DFT results

formula & symmetry & method & result \\
\hline
Mg$_{4}$Rh$_{3}$Pt & I4/mmm & r²SCAN & V$_{zz}$(Mg) 0.01 ×10²¹ V/m² \\
C$_{4}$H$_{12}$FNO$_{4}$Os & Aem2 & r²SCAN+rVV10 & V$_{zz}$(N) 0.162 ×10²¹ V/m²; asymmetry parameter of the electric field gradient at N 0.32; size of the N NMR quadrupolar coupling C$_{Q}$ 0.080 MHz; N NQR frequency ν$_{NQR}$ (highest line) 0.067 MHz; V$_{zz}$(F) 11.0 ×10²¹ V/m²; asymmetry parameter of the electric field gradient at F 0.01 \\
LaPdAl$_{4}$ & Pmma & r²SCAN & V$_{zz}$(La) 6.99 ×10²¹ V/m²; asymmetry parameter of the electric field gradient at La 0.24; size of the La NMR quadrupolar coupling C$_{Q}$ 34.8 MHz; La NQR frequency ν$_{NQR}$ (highest line) 7.41 MHz; V$_{zz}$(Pd) 2.58 ×10²¹ V/m²; asymmetry parameter of the electric field gradient at Pd 0.82 \\
YbI2 & P-3m1 & r²SCAN+rVV10 & V$_{zz}$(Yb) -0.101 ×10²¹ V/m²; asymmetry parameter of the electric field gradient at Yb 0.00; V$_{zz}$(I) -0.93 ×10²¹ V/m²; asymmetry parameter of the electric field gradient at I 0.00; size of the I NMR quadrupolar coupling C$_{Q}$ 15.4 MHz; I NQR frequency ν$_{NQR}$ (highest line) 4.63 MHz \\
LaSbOSe2 & P4/nmm & r²SCAN+rVV10 & V$_{zz}$(La) 10.2 ×10²¹ V/m²; asymmetry parameter of the electric field gradient at La 0.00; size of the La NMR quadrupolar coupling C$_{Q}$ 50.9 MHz; La NQR frequency ν$_{NQR}$ (highest line) 10.9 MHz; V$_{zz}$(Sb) -16.7 ×10²¹ V/m²; asymmetry parameter of the electric field gradient at Sb 0.00 \\
CoSbTe & P213 & r²SCAN & V$_{zz}$(Co) -4.15 ×10²¹ V/m²; asymmetry parameter of the electric field gradient at Co 0.00; size of the Co NMR quadrupolar coupling C$_{Q}$ 42.2 MHz; Co NQR frequency ν$_{NQR}$ (highest line) 9.04 MHz; V$_{zz}$(Sb) 30.6 ×10²¹ V/m²; asymmetry parameter of the electric field gradient at Sb 0.00 \\
La$_{5}$Mg$_{4}$Ag & P4/mmm & r²SCAN & V$_{zz}$(Ag) -3.05 ×10²¹ V/m²; asymmetry parameter of the electric field gradient at Ag 0.00 \\
MgHf$_{2}$Zr$_{2}$ & Cmcm & r²SCAN & V$_{zz}$(Mg) -0.86 ×10²¹ V/m²; asymmetry parameter of the electric field gradient at Mg 0.18; size of the Mg NMR quadrupolar coupling C$_{Q}$ 4.12 MHz; Mg NQR frequency ν$_{NQR}$ (highest line) 1.23 MHz; V$_{zz}$(Hf) 9.43 ×10²¹ V/m²; asymmetry parameter of the electric field gradient at Hf 0.70 \\
TlGdP$_{2}$Se$_{6}$ & P2$_{1}$ & r²SCAN+rVV10 & V$_{zz}$(Tl) 4.89 ×10²¹ V/m²; asymmetry parameter of the electric field gradient at Tl 0.21; V$_{zz}$(Gd) -5.89 ×10²¹ V/m²; asymmetry parameter of the electric field gradient at Gd 0.88; size of the Gd NMR quadrupolar coupling C$_{Q}$ 181 MHz; Gd NQR frequency ν$_{NQR}$ (highest line) 102 MHz \\
Be$_{4}$WO$_{7}$ & F$\bar{4}$3m & r²SCAN & V$_{zz}$(Be) 0.00 ×10²¹ V/m²; V$_{zz}$(W) 0.00 ×10²¹ V/m² \\
NbRhPdCu & I$\bar{4}$m2 & r²SCAN & V$_{zz}$(Pd) 3.48 ×10²¹ V/m²; asymmetry parameter of the electric field gradient at Pd 0.00; size of the Pd NMR quadrupolar coupling C$_{Q}$ 55.6 MHz; Pd NQR frequency ν$_{NQR}$ (highest line) 16.7 MHz; V$_{zz}$(Cu) -3.60 ×10²¹ V/m²; asymmetry parameter of the electric field gradient at Cu 0.00 \\
C$_{17}$H$_{13}$BrClNO & P$\bar{1}$ & r²SCAN+rVV10 & V$_{zz}$(O) 13.8 ×10²¹ V/m²; asymmetry parameter of the electric field gradient at O 0.76; size of the O NMR quadrupolar coupling C$_{Q}$ 8.56 MHz; O NQR frequency ν$_{NQR}$ (highest line) 2.36 MHz; V$_{zz}$(N) -8.23 ×10²¹ V/m²; asymmetry parameter of the electric field gradient at N 0.35 \\
NaMgZnF$_{6}$ & P4$_{2}$nm & r²SCAN & V$_{zz}$(Na) 0.44 ×10²¹ V/m²; asymmetry parameter of the electric field gradient at Na 0.38; size of the Na NMR quadrupolar coupling C$_{Q}$ 1.10 MHz; Na NQR frequency ν$_{NQR}$ (highest line) 0.562 MHz; V$_{zz}$(Mg) -0.52 ×10²¹ V/m²; asymmetry parameter of the electric field gradient at Mg 0.08 \\
C$_{20}$H$_{19}$NO$_{4}$S & P1 & r²SCAN+rVV10 & V$_{zz}$(N) -8.03 ×10²¹ V/m²; asymmetry parameter of the electric field gradient at N 0.07; size of the N NMR quadrupolar coupling C$_{Q}$ 3.97 MHz; N NQR frequency ν$_{NQR}$ (highest line) 3.04 MHz; V$_{zz}$(S) -28.1 ×10²¹ V/m²; asymmetry parameter of the electric field gradient at S 0.55 \\
ThZnGe$_{2}$ & I4/mmm & r²SCAN & V$_{zz}$(Th) 12.9 ×10²¹ V/m²; asymmetry parameter of the electric field gradient at Th 0.00; size of the Th NMR quadrupolar coupling C$_{Q}$ 971 MHz; Th NQR frequency ν$_{NQR}$ (highest line) 291 MHz; V$_{zz}$(Zn) -2.04 ×10²¹ V/m²; asymmetry parameter of the electric field gradient at Zn 0.00 \\
YNiRu2B & P4/mmm & r²SCAN & V$_{zz}$(Y) -1.29 ×10²¹ V/m²; asymmetry parameter of the electric field gradient at Y 0.00; V$_{zz}$(Ni) 1.07 ×10²¹ V/m²; asymmetry parameter of the electric field gradient at Ni 0.00; size of the Ni NMR quadrupolar coupling C$_{Q}$ 4.21 MHz; Ni NQR frequency ν$_{NQR}$ (highest line) 2.10 MHz \\
Sc$_{2}$Zn$_{2}$Al & P4/mbm & r²SCAN & V$_{zz}$(Sc) -3.47 ×10²¹ V/m²; asymmetry parameter of the electric field gradient at Sc 0.14; size of the Sc NMR quadrupolar coupling C$_{Q}$ 18.4 MHz; Sc NQR frequency ν$_{NQR}$ (highest line) 3.94 MHz; V$_{zz}$(Zn) -3.52 ×10²¹ V/m²; asymmetry parameter of the electric field gradient at Zn 0.73 \\
RbNa$_{2}$TiF$_{6}$ & Pnnm & r²SCAN+U & V$_{zz}$(Rb) -11.0 ×10²¹ V/m²; asymmetry parameter of the electric field gradient at Rb 0.30; size of the Rb NMR quadrupolar coupling C$_{Q}$ 35.5 MHz; Rb NQR frequency ν$_{NQR}$ (highest line) 18.0 MHz; V$_{zz}$(Na) -1.04 ×10²¹ V/m²; asymmetry parameter of the electric field gradient at Na 0.89 \\
Ge(PO$_{4}$)F & Pnma & r²SCAN & V$_{zz}$(Ge) 13.6 ×10²¹ V/m²; asymmetry parameter of the electric field gradient at Ge 0.18; size of the Ge NMR quadrupolar coupling C$_{Q}$ 64.6 MHz; Ge NQR frequency ν$_{NQR}$ (highest line) 10.7 MHz; V$_{zz}$(P) 1.05 ×10²¹ V/m²; asymmetry parameter of the electric field gradient at P 0.76 \\
Ni$_{5}$Rh$_{4}$Cu & C2/m & r²SCAN & V$_{zz}$(Cu) -0.11 ×10²¹ V/m²; asymmetry parameter of the electric field gradient at Cu 0.98; size of the Cu NMR quadrupolar coupling C$_{Q}$ 0.565 MHz; Cu NQR frequency ν$_{NQR}$ (highest line) 0.325 MHz \\
Nb$_{5}$Ru$_{6}$Sb & Immm & r²SCAN & V$_{zz}$(Sb) -4.75 ×10²¹ V/m²; asymmetry parameter of the electric field gradient at Sb 0.04; size of the Sb NMR quadrupolar coupling C$_{Q}$ 62.4 MHz; Sb NQR frequency ν$_{NQR}$ (highest line) 18.7 MHz \\
Ag2TcI6 & R-3 & r²SCAN+rVV10 & V$_{zz}$(Ag) 1.08 ×10²¹ V/m²; asymmetry parameter of the electric field gradient at Ag 0.06; V$_{zz}$(Tc) 0.30 ×10²¹ V/m²; asymmetry parameter of the electric field gradient at Tc 0.26; size of the Tc NMR quadrupolar coupling C$_{Q}$ 0.929 MHz; Tc NQR frequency ν$_{NQR}$ (highest line) 0.154 MHz \\
Zr$_{3}$Ti$_{2}$Si$_{3}$ & P6$_{3}$/mcm & r²SCAN & V$_{zz}$(Zr) -5.39 ×10²¹ V/m²; asymmetry parameter of the electric field gradient at Zr 0.61; size of the Zr NMR quadrupolar coupling C$_{Q}$ 23.0 MHz; Zr NQR frequency ν$_{NQR}$ (highest line) 6.48 MHz; V$_{zz}$(Ti) -0.40 ×10²¹ V/m²; asymmetry parameter of the electric field gradient at Ti 0.00 \\
BiScO4 & P2/c & r²SCAN & V$_{zz}$(Bi) -11.3 ×10²¹ V/m²; asymmetry parameter of the electric field gradient at Bi 0.09; size of the Bi NMR quadrupolar coupling C$_{Q}$ 115 MHz; Bi NQR frequency ν$_{NQR}$ (highest line) 19.2 MHz; V$_{zz}$(Sc) 1.81 ×10²¹ V/m²; asymmetry parameter of the electric field gradient at Sc 0.45 \\